Q: What does HSE06 give for Cd5NiTi2 (I4/mmm) (remark: without LO-TO splitting)?
A: The top zone-centre optical mode is 234 cm⁻¹.

Q: What does PET-OMat-S (machine-learned potential) give for AgCo3Ir2 (P3m1) (remark: without LO-TO splitting)?
A: The top zone-centre optical mode is 279 cm⁻¹.

Task: estimate the PBEsol result for NiCo3Fe3 (I4mm) (remark: without LO-TO splitting).
Answer: top zone-centre optical mode 318 cm⁻¹

Q: What does PET-OMat-S (machine-learned potential) give for MnPt4Fe5 (P4/mmm) (remark: without LO-TO splitting)?
A: The top zone-centre optical mode is 251 cm⁻¹.

Task: estimate the PET-MAD-S 1.6 (machine-learned potential) result for Pb2AgCuS2F2 (P-4m2) (remark: without LO-TO splitting).
Answer: top zone-centre optical mode 287 cm⁻¹

Q: What does PET-OMat-S (machine-learned potential) give for TiMgN2 (P3m1) (remark: without LO-TO splitting)?
A: The top zone-centre optical mode is 679 cm⁻¹.

Q: What does r²SCAN give for PdLuLiGe (F-43m) (remark: without LO-TO splitting)?
A: The top zone-centre optical mode is 347 cm⁻¹.

Task: estimate the PET-OMAD-S (machine-learned potential) result for AuMgSb (F-43m) (biaxial ε∥ = -1%, (001) plane) (remark: without LO-TO splitting).
Answer: top zone-centre optical mode 204 cm⁻¹

Task: estimate the PBEsol result for CdZnAgPd (F-43m) (remark: without LO-TO splitting).
Answer: top zone-centre optical mode 170 cm⁻¹

Task: estimate the PBEsol result for NbAg2 (Immm) (remark: without LO-TO splitting).
Answer: top zone-centre optical mode 181 cm⁻¹

Task: estimate the PET-OMat-S (machine-learned potential) result for MoHf5C4N2 (C2/m) (remark: without LO-TO splitting).
Answer: top zone-centre optical mode 699 cm⁻¹

Task: estimate the SevenNet-l3i5 (machine-learned potential) result for NiPtSr2O6 (R-3) (remark: without LO-TO splitting).
Answer: top zone-centre optical mode 585 cm⁻¹

Q: What does PBEsol give for SrNi2Si2 (I4/mmm) (remark: without LO-TO splitting)?
A: The top zone-centre optical mode is 352 cm⁻¹.

Task: estimate the PET-OMAD-S (machine-learned potential) result for TiSrSb2 (R-3m) (remark: without LO-TO splitting).
Answer: top zone-centre optical mode 216 cm⁻¹

Task: estimate the PET-OMat-S (machine-learned potential) result for Hg6S5Se (P31m) (remark: without LO-TO splitting).
Answer: top zone-centre optical mode 258 cm⁻¹

Q: What does HSE06 give for YSc2Pb4 (Immm) (remark: without LO-TO splitting)?
A: The top zone-centre optical mode is 236 cm⁻¹.